Simulation summary

copper palladium selenide (CuPdSe2) (C2/m, #12) / r2SCAN+rVV10 / area-weighted mean surface energy from the Wulff construction: 0.34 J/m² / fraction of the Wulff shape covered by the predominant {hkl} family: 31 % / particle flatness (Wulff model): 1.792 / elongation of the equilibrium morphology: 1.01 / equilibrium morphology sphericity: 0.84 / ΔEf (5 nm particle): -0.123 eV per atom